When C-doped t-HfO2 (P42/nmc, 6.25% C on cation sites) (unstressed, disorder represented by a single Hf30C2O64 quasirandom cell) is calculated with HSE06 on r2SCAN+rVV10 geometries (remark: the same calculation in r2SCAN+rVV10 missed its lab check; the tetragonal cell is distorted, and is tetragonal only on average), the energy relative to the polar Pca21 phase is 21.4 meV per formula unit. When Y-doped antipolar orthorhombic Pbca HfO2 with 18.8% Y on the cation sites and 4.69% charge-compensating O vacancies on the O sites (unstressed, disorder represented by a single Hf26Y6O61 quasirandom cell) is calculated with r2SCAN+rVV10 (remark: not checked against measurements; the polar phase is strongly distorted; a more distorted form of the stress-free antipolar phase is lower), the energy relative to the polar Pca21 phase is 2.5 meV per formula unit. When Y-doped monoclinic Hf0.5Zr0.5O2 (P21/c) with 6.25% of cation sites doped, charge-compensating O vacancies on 1.56% of O sites and uncompensated O vacancies on a further 1.56% (unstressed, disorder represented by a single Hf15Zr15Y2O62 quasirandom cell) is calculated with r2SCAN+rVV10 (remark: not checked against measurements; a structure wasn't relaxed in its final electronic state), the energy relative to the polar Pca21 phase is -23.8 meV per formula unit. When Y-doped monoclinic ZrO2 (P21/c) with 6.25% of cation sites doped, charge-compensating O vacancies on 1.56% of O sites and uncompensated O vacancies on a further 1.56% (unstressed, disorder represented by a single Zr30Y2O62 quasirandom cell) is calculated with LDA (remark: not checked against measurements), the energy relative to the polar Pca21 phase is -23.5 meV per formula unit. When the monoclinic P21/c phase of HfO2 with 3.12% of the O atoms removed for charge compensation and 6.25% of the cations replaced by Sr, layer by layer, in adjacent cation planes normal to the b axis of the ferroelectric phase (supercell of Hf30Sr2O62, σij = 0 for all components) is calculated with PBEsol (remark: not checked against measurements), the energy relative to the polar Pca21 phase is -34.8 meV per formula unit. We ran HSE06 on r2SCAN+rVV10 geometries on P21/c ZrO2 co-doped with 3.12% Ga on the cation sublattice and 1.56% F on the anion sublattice (unstressed, disorder represented by a single Zr31GaO63F quasirandom cell) (remark: not checked against measurements) and found that its energy relative to the polar Pca21 phase is -61.3 meV per formula unit. We ran r2SCAN+rVV10 on Fe-doped antipolar orthorhombic Pbca ZrO2 with 6.25% Fe on the cation sites and 1.56% charge-compensating O vacancies on the O sites (unstressed, disorder represented by a single Zr30Fe2O63 quasirandom cell) (remark: not checked against measurements) and found that its energy relative to the polar Pca21 phase is -5.4 meV per formula unit. We ran PBEsol on tetragonal (P42/nmc) ZrO2 with Y on 6.25% of the cation sites, compensating vacancies on 1.56% of the O sites and uncompensated vacancies on 3.12% of the O sites (stress-free, one quasi-random Zr30Y2O61 cell) (remark: the same calculation in r2SCAN+rVV10 missed its lab check) and found that its energy relative to the polar Pca21 phase is -13.9 meV per formula unit. We ran r2SCAN+rVV10 on P42/nmc-phase ZrO2 whose cation sites are 9.38% Sr and whose O sites are 4.69% vacant, the vacancies compensating the dopant (unstressed, disorder represented by a single Zr29Sr3O61 quasirandom cell) (remark: this method missed its lab check; the tetragonal cell is distorted, and is tetragonal only on average; nearer to cubic than to tetragonal) and found that its energy relative to the polar Pca21 phase is -77.6 meV per formula unit. We ran r2SCAN+rVV10 on antipolar orthorhombic (Pbca) HfO2 with Gd on 3.12% of the cation sites and Ta on 3.12% of the cation sites (stress-free, one quasi-random Hf30GdTaO64 cell) (remark: not checked against measurements) and found that its energy relative to the polar Pca21 phase is -20.1 meV per formula unit. When (Y, Nb) co-doped monoclinic HfO2 (P21/c) with 12.5% Y and 12.5% Nb on the cation sites (unstressed, disorder represented by a single Hf24Y4Nb4O64 quasirandom cell) is calculated with r2SCAN (remark: not checked against measurements), the energy relative to the polar Pca21 phase is -39.1 meV per formula unit. We ran PBEsol on antipolar orthorhombic (Pbca) Hf0.5Zr0.5O2 with La on 6.25% of the cation sites, Ti on 3.12% of the cation sites and compensating vacancies on 1.56% of the O sites (stress-free, one quasi-random Zr15Hf14La2TiO63 cell) (remark: not checked against measurements) and found that its energy relative to the polar Pca21 phase is -8.8 meV per formula unit. We ran HSE06 on r2SCAN+rVV10 geometries on Hf0.5Zr0.5O2 + 6.25 at.% Ti (cation basis), orthorhombic Pbca, antipolar (unstressed, disorder represented by a single Hf15Zr15Ti2O64 quasirandom cell) (remark: not checked against measurements) and found that its energy relative to the polar Pca21 phase is -6.0 meV per formula unit. When t-phase ZrO2 (P42/nmc) doped with 12.5% La (cation-site basis) and 6.25% F (anion-site basis) (unstressed, disorder represented by a single Zr28La4O60F4 quasirandom cell) is calculated with HSE06 on r2SCAN+rVV10 geometries (remark: the same calculation in r2SCAN+rVV10 missed its lab check; the tetragonal cell is distorted, and is tetragonal only on average), the energy relative to the polar Pca21 phase is 14.7 meV per formula unit. When tetragonal (P42/nmc) Hf0.5Zr0.5O2 with Gd on 6.25% of the cation sites and F on 3.12% of the anion sites (stress-free, one quasi-random Hf15Zr15Gd2O62F2 cell) is calculated with r2SCAN (remark: the same calculation in r2SCAN+rVV10 missed its lab check; the tetragonal cell has distorted in this method), the energy relative to the polar Pca21 phase is 45.7 meV per formula unit. When P21/c ZrO2 co-doped with 6.25% Al on the cation sublattice and 3.12% F on the anion sublattice (unstressed, disorder represented by a single Zr30Al2O62F2 quasirandom cell) is calculated with PBEsol (remark: not checked against measurements), the energy relative to the polar Pca21 phase is -49.7 meV per formula unit. When monoclinic (P21/c) Hf0.5Zr0.5O2 with S on 3.12% of the anion sites (unstressed, disorder represented by a single Hf16Zr16O62S2 quasirandom cell) is calculated with r2SCAN (remark: not checked against measurements), the energy relative to the polar Pca21 phase is -59.8 meV per formula unit. When P21/c ZrO2 co-doped with 6.25% Sc on the cation sublattice and 3.12% F on the anion sublattice (unstressed, disorder represented by a single Zr30Sc2O62F2 quasirandom cell) is calculated with PBEsol (remark: not checked against measurements), the energy relative to the polar Pca21 phase is -50.9 meV per formula unit. When monoclinic (P21/c) Hf0.5Zr0.5O2 where La and Y occupy 3.12% and 3.12% of the cation sites and compensating vacancies occupy 1.56% of the O sites (unstressed, disorder represented by a single Hf15Zr15LaYO63 quasirandom cell) is calculated with PBEsol (remark: not checked against measurements), the energy relative to the polar Pca21 phase is -37.2 meV per formula unit. We ran PBEsol on the antipolar Pbca phase of HfO2 with 3.12% of the cations replaced by La, another 3.12% by Al and 1.56% of the O atoms removed for charge compensation (unstressed, disorder represented by a single Hf30LaAlO63 quasirandom cell) (remark: not checked against measurements) and found that its energy relative to the polar Pca21 phase is -18.8 meV per formula unit. When the antipolar Pbca phase of Hf0.5Zr0.5O2 with 6.25% of the cations replaced by Y, another 6.25% by Gd and 3.12% of the O atoms removed for charge compensation (unstressed, disorder represented by a single Hf14Zr14Y2Gd2O62 quasirandom cell) is calculated with HSE06 on r2SCAN+rVV10 geometries (remark: not checked against measurements), the energy relative to the polar Pca21 phase is 0.3 meV per formula unit. When non-polar orthorhombic (Pbcn) HfO2 with Gd on 6.25% of the cation sites, Sc on 6.25% of the cation sites and compensating vacancies on 3.12% of the O sites (stress-free, one quasi-random Hf28Gd2Sc2O62 cell) is calculated with r2SCAN (remark: not checked against measurements), the energy relative to the polar Pca21 phase is 64.5 meV per formula unit. When Ce-doped t-Hf0.25Zr0.75O2 (P42/nmc, 3.12% Ce on cation sites) (unstressed, disorder represented by a single Zr24Hf7CeO64 quasirandom cell) is calculated with r2SCAN+rVV10 (remark: this method missed its lab check), the energy relative to the polar Pca21 phase is 32.6 meV per formula unit. When monoclinic (P21/c) Hf0.5Zr0.5O2 (stress-free, one quasi-random Hf16Zr16O64 cell) is calculated with PBEsol (remark: not checked against measurements), the energy relative to the polar Pca21 phase is -56.4 meV per formula unit. When the antipolar Pbca phase of HfO2 with 6.25% of the cations replaced by Gd, another 3.12% by Ti and 1.56% of the O atoms removed for charge compensation (unstressed, disorder represented by a single Hf29Gd2TiO63 quasirandom cell) is calculated with PBEsol (remark: not checked against measurements), the energy relative to the polar Pca21 phase is -12.5 meV per formula unit. When HfO2:Ce (12.5 cat%) in the monoclinic P21/c phase (unstressed, disorder represented by a single Hf28Ce4O64 quasirandom cell) is calculated with r2SCAN+rVV10 (remark: not checked against measurements), the energy relative to the polar Pca21 phase is -13.3 meV per formula unit. We ran r2SCAN on (Al,Ta)-codoped Hf0.5Zr0.5O2 in the non-polar Pbcn phase, with Al on 6.25% and Ta on 6.25% of cation sites (unstressed, disorder represented by a single Hf14Zr14Al2Ta2O64 quasirandom cell) (remark: not checked against measurements) and found that its energy relative to the polar Pca21 phase is 8.4 meV per formula unit. We ran HSE06 on r2SCAN+rVV10 geometries on Gd-doped antipolar orthorhombic Pbca Hf0.5Zr0.5O2 with 6.25% Gd on the cation sites and 1.56% charge-compensating O vacancies on the O sites (unstressed, disorder represented by a single Hf15Zr15Gd2O63 quasirandom cell) (remark: not checked against measurements) and found that its energy relative to the polar Pca21 phase is -6.0 meV per formula unit. When Hf0.5Zr0.5O2, tetragonal, S.G. P42/nmc, cation sites 12.5% Gd and 12.5% Ta (unstressed, disorder represented by a single Hf12Zr12Gd4Ta4O64 quasirandom cell) is calculated with HSE06 on r2SCAN+rVV10 geometries (remark: the same calculation in r2SCAN+rVV10 missed its lab check), the energy relative to the polar Pca21 phase is -6.8 meV per formula unit. When HfO2 (Pbcn, SG 60) with bismuth at 12.5% of cation sites, charge neutrality being kept by oxygen vacancies at 3.12% of oxygen sites (unstressed, disorder represented by a single Hf28Bi4O62 quasirandom cell) is calculated with LDA (remark: not checked against measurements), the energy relative to the polar Pca21 phase is 78.4 meV per formula unit. When antipolar orthorhombic (Pbca) HfO2 with Te on 12.5% of the cation sites (stress-free, one quasi-random Hf28Te4O64 cell) is calculated with PBEsol (remark: not checked against measurements), the energy relative to the polar Pca21 phase is 2.6 meV per formula unit. When monoclinic (P21/c) Hf0.5Zr0.5O2 where La and Ti occupy 12.5% and 6.25% of the cation sites and compensating vacancies occupy 3.12% of the O sites (unstressed, disorder represented by a single Hf13Zr13La4Ti2O62 quasirandom cell) is calculated with PBEsol (remark: not checked against measurements), the energy relative to the polar Pca21 phase is -12.3 meV per formula unit.